G0W0@HSE06 with spin-orbit coupling gives HgInBiTe (Cmmm) (start: HSE06) a G0W0 class margin of 0.17 eV, a signed inversion gap at the G0W0 level (negative when bands are inverted) of -0.17 eV and a persistent inversion energy in the single-shot GW approximation of -0.17 eV.
r²SCAN gives SrMo2O6 (Pnma) a computed VBM–CBM gap of 0.0 eV.
r2SCAN+U gives monoclinic Al3 Ni1 O5 (P2/m, #10) a net spin moment of 0.0 μB per atom.
r²SCAN gives tetragonal Nb1 Si1 V2(211) (P4_2/mmc, #131) a work function Φ of 3.9 eV.
r²SCAN predicts that Mn4Co8Si2AsP (P4/mmm) has a net spin moment of 1.4 μB per atom.
r²SCAN gives tetragonal Ca1 Mn2 Si2 (I4/mmm, #139) a bulk modulus of 71 GPa.
r²SCAN gives cubic Co8 Fe7 Sb1 (Pm-3m, #221) a cell volume per atom of 12 Å³/atom.
r²SCAN gives monoclinic Ge1 Nb1 O4 (Cc, #9) a theoretical density of 4.95 g/cc, a formation energy with respect to competing phases of 57 meV per atom and a cohesive energy (E_coh) of 5.92 eV atom⁻¹.
PET-OMat, harmonic, on a structure that the potential relaxed and DFT didn't predicts that monoclinic Cu2 Mn1 O6 Ti1 (P2/m, #10) has a lowest Γ-point optical phonon frequency from a machine-learned potential (negative if imaginary) of -17 cm⁻¹, a ML-potential frequency of the top Gamma-point phonon excluding the LO shift of 770 cm⁻¹, a lowest cell-doubling zone-boundary phonon frequency (MLIP, imaginary modes shown as negative) of -18 cm⁻¹, an imaginary soft-mode frequency from an ML potential (most negative value, 0 if none) of -18 cm⁻¹ and a highest phonon frequency from a machine-learned interatomic potential of 773 cm⁻¹.
r²SCAN predicts that ScRu3Au (Pc) has an E_form of -0.3 eV atom⁻¹.
r²SCAN predicts that hexagonal Ir1 Ni6 (P6_3/m, #176) has a theoretical density of 11.55 g/cc, a formation energy with respect to competing phases of 33 meV per atom, a cohesive energy (E_coh) of 4.98 eV atom⁻¹ and a density of states at the Fermi level of 1.08 per eV per atom.
r²SCAN gives cubic Ga5 O12 Sc3 (Ia-3d, #230) a bulk modulus of 181 GPa.
r²SCAN gives Co4Ni8CuZn3 (Pm-3m) an E_form of 0.0 eV atom⁻¹.
r2SCAN+U predicts that monoclinic Ca1 La1 Mo2 O7 (C2/c, #15) has a theoretical density of 5.59 g/cc and a formation energy with respect to competing phases of 26 meV per atom.
r2SCAN+rVV10 gives trigonal N2 O6 Sn1 (P-3m1, #164) a cell volume per atom of 13 Å³/atom.
r2SCAN+U gives CoAsO4 (I41md) an E_form of -1.3 eV atom⁻¹.